{"formula": "La2SeSO2", "sg": "Cmc21", "xc": "PBEsol", "energy of mixing from LaSO and LaSeO in the Cmce structure [meV/atom]": 3.501}